1. amorphous HfO2 with 6.7 OH/nm², reaction [C3H7O]* + HfCp(NMe2)3 → NMe2* + [C3H7O]Hf(C5H5)(NMe2)2 (HfCp(NMe2)3 = (cyclopentadienyl)tris(dimethylamido)hafnium) at a full inhibitor layer of isopropanol (bound by iPrOH + OH* → C3H7O* + H2O; 5.0 per nm²), 1.19 nm² slab cell, gas phase at 10 Pa: transition-state theory on optB88-vdW//r2SCAN+rVV10 (remark: not checked against measurements; from a constrained structure, not a true saddle; one patch of a glass that a learned potential made; with estimated vibrations) activation energy of the reaction from the adsorbed state, from the local Arrhenius slope at 250 °C 4.95 eV, log10(k/s⁻¹) from the adsorbed state at 250 °C -39.6, log10 of the reactive sticking probability at 250 °C -49.8